Computed values

Y3Rh2Sb3 (R-3m) by DFT (r2SCAN) => theoretical density 7.34 g/cc, energy above the lowest-energy combination of other phases 38 meV atom⁻¹, cohesive energy E$_{c}$ 5.01 eV per atom, total density of states (TDOS) at E$_{F}$ 0.40 per eV per atom
orthorhombic La$_{2}$BN$_{3}$ (Pmmn) by DFT (r2SCAN) => theoretical density 5.50 g/cc, cohesive energy E$_{c}$ 6.28 eV per atom
FeAl2Si (P63/mmc), no spin by DFT (r2SCAN) => theoretical density 4.36 g/cc, cohesive energy E$_{c}$ 4.37 eV per atom, total density of states (TDOS) at E$_{F}$ 0.314 per eV per atom
triclinic Nb$_{11}$Tc$_{7}$O$_{52}$ (P1) by DFT (r2SCAN) => theoretical density 3.49 g/cc, energy above the lowest-energy combination of other phases 12 meV atom⁻¹, cohesive energy E$_{c}$ 5.93 eV per atom
Mg2Cd3S5 (Cmc21) by r2SCAN+rVV10 => theoretical density 3.78 g/cc, energy above the lowest-energy combination of other phases 20 meV atom⁻¹, cohesive energy E$_{c}$ 3.43 eV per atom
monoclinic LaNbO$_{3}$(O$_{2}$) (P2$_{1}$/c) by r2SCAN+rVV10 => theoretical density 5.67 g/cc, cohesive energy E$_{c}$ 6.43 eV per atom
Bi2SbSe5 (P2/c) by r2SCAN+rVV10 => theoretical density 6.80 g/cc, total density of states (TDOS) at E$_{F}$ 0.01 per eV per atom
cubic manganese monoxide (Pm$\bar{3}$n) by r2SCAN+U => theoretical density 3.61 g/cc, energy above the lowest-energy combination of other phases 101 meV atom⁻¹ [observed: MnO (Fm-3m): density 5.39 g/cm³ (single crystal, 298 K)]
rhombohedral MoBe$_{3}$ (R$\bar{3}$m) by DFT (r2SCAN) => theoretical density 5.31 g/cc, cohesive energy E$_{c}$ 4.51 eV per atom, total density of states (TDOS) at E$_{F}$ 0.19 per eV per atom
monoclinic GaSb$_{3}$O$_{6}$ (P2$_{1}$/c), without spin polarization by r2SCAN+U+rVV10 => theoretical density 6.05 g/cc
Cu4O2(SeO4)F2 (C2) by r2SCAN+U => theoretical density 4.47 g/cc, energy above the lowest-energy combination of other phases 117 meV atom⁻¹
monoclinic Ba$_{3}$SrO$_{3}$ (C2/m) by DFT (r2SCAN) => theoretical density 4.69 g/cc, energy above the lowest-energy combination of other phases 51 meV atom⁻¹, cohesive energy E$_{c}$ 4.73 eV per atom, total density of states (TDOS) at E$_{F}$ 0.13 per eV per atom
monoclinic AlNbMoO$_{7}$ (P2$_{1}$/m) by r2SCAN+rVV10 => theoretical density 4.60 g/cc, energy above the lowest-energy combination of other phases 78 meV atom⁻¹, cohesive energy E$_{c}$ 6.29 eV per atom
monoclinic AlTiS$_{3}$ (Cm) by r2SCAN+rVV10 => theoretical density 3.15 g/cc, energy above the lowest-energy combination of other phases 41 meV atom⁻¹, cohesive energy E$_{c}$ 5.00 eV per atom, total density of states (TDOS) at E$_{F}$ 0.32 per eV per atom
orthorhombic CuAuGeSe$_{3}$ (Fdd2) by r2SCAN+rVV10 => theoretical density 6.97 g/cc, energy above the lowest-energy combination of other phases 52 meV atom⁻¹, cohesive energy E$_{c}$ 3.54 eV per atom
BaNiInO4 (P21/c) by r2SCAN+U => theoretical density 6.96 g/cc, energy above the lowest-energy combination of other phases 89 meV atom⁻¹, total density of states (TDOS) at E$_{F}$ 0.12 per eV per atom
hexagonal CaIr$_{2}$ (P6$_{3}$/mmc) by DFT (r2SCAN) => theoretical density 13.28 g/cc, cohesive energy E$_{c}$ 5.99 eV per atom, total density of states (TDOS) at E$_{F}$ 0.696 per eV per atom
YNiTiS5 (P4/nmm) by r2SCAN+rVV10 => theoretical density 3.90 g/cc, energy above the lowest-energy combination of other phases 341 meV atom⁻¹, cohesive energy E$_{c}$ 4.83 eV per atom, total density of states (TDOS) at E$_{F}$ 0.38 per eV per atom
monoclinic Bi$_{3}$GaTe$_{6}$ (C2/m) by r2SCAN+rVV10 => theoretical density 7.03 g/cc, energy above the lowest-energy combination of other phases 13 meV atom⁻¹, cohesive energy E$_{c}$ 2.85 eV per atom
rhombohedral TiCr$_{3}$B$_{8}$ (R3m) by DFT (r2SCAN) => theoretical density 5.03 g/cc, energy above the lowest-energy combination of other phases 33 meV atom⁻¹, cohesive energy E$_{c}$ 5.90 eV per atom, total density of states (TDOS) at E$_{F}$ 0.27 per eV per atom
orthorhombic Zn$_{4}$SnO$_{5}$ (Pca2$_{1}$) by r2SCAN+rVV10 => theoretical density 5.74 g/cc, energy above the lowest-energy combination of other phases 15 meV atom⁻¹, cohesive energy E$_{c}$ 4.05 eV per atom
rhombohedral Co$_{3}$B$_{7}$O$_{13}$I (R3c) by r2SCAN+U => theoretical density 4.33 g/cc, energy above the lowest-energy combination of other phases -20 meV atom⁻¹
triclinic In$_{7}$Pa$_{3}$O$_{18}$ (P$\bar{1}$) by DFT (r2SCAN) => theoretical density 8.06 g/cc, energy above the lowest-energy combination of other phases 83 meV atom⁻¹, cohesive energy E$_{c}$ 5.63 eV per atom
tetragonal Ba$_{2}$CuInS$_{4}$ (P$\bar{4}$m2) by DFT (r2SCAN) => theoretical density 3.97 g/cc, energy above the lowest-energy combination of other phases 103 meV atom⁻¹, cohesive energy E$_{c}$ 4.22 eV per atom